Computed values

Compound & System & Theory & Remark & Result \\
\hline
O at an interstitial site in amorphous InGaZnO$_{4}$ formed by cooling at 3 K/ps & at a site where it rests at charge 0 as a peroxide ion, with O bonded to Ga at 2.01 Å, In at 2.19 Å, In at 2.30 Å, and O bonded to Zn at 1.96 Å, In at 2.42 Å & DD-PBE0 & a learned potential made the glass; not checked against measurements, and a related check on crystals missed; one site in one model & transition level below conduction band (0/-2) 1.28 eV; transition level above valence band (0/-2) 2.30 eV \\
O_i defect in amorphous Ga-Zn oxide, cation ratio Ga:Zn = 1:1 & site stable as a peroxide at charge 0, O coordinated by Ga (1.92 Å) and Ga (1.93 Å), its partner O by Zn (2.04 Å) and Zn (2.13 Å) & hybrid DFT (HSE06) & a learned potential made the glass; not checked against measurements, and a related check on crystals missed; a single hole may be bound too weakly; one site in one model; may include the glass's own relaxation; includes a lasting rearrangement of the glass; a lower form of another sort isn't counted & transition level below conduction band (-1/-2) 2.08 eV; transition level above valence band (-1/-2) 0.75 eV \\
interstitial H in amorphous In-W oxide (In:W = 5:1) & 165-atom sample no. 5 & DD-PBE0 & a learned potential made the glass; not checked against measurements & transition level below conduction band (+1/-1, between each charge's most stable site, counting only the hydride at -1) -0.22 eV; transition level below conduction band (+1/-1, between each charge's most stable site) 0.10 eV \\
O_i defect in amorphous Ga-Zn oxide, cation ratio Ga:Zn = 5:1 & site whose relaxed geometry at charge 0 is a peroxide anion, cation neighbors Ga at 1.92 and 2.02 Å for one O, Zn at 1.99 Å and Ga at 2.05 Å for its partner & HSE06 (relaxed in HSE06) & a learned potential made the glass; not checked against measurements, and a related check on crystals missed; one site in one model & transition level below conduction band (0/-1) 1.84 eV; transition level below conduction band (-1/-2) 2.01 eV; transition level above valence band (0/-2) 1.49 eV; transition level above valence band (0/-1) 1.57 eV; transition level above valence band (-1/-2) 1.40 eV \\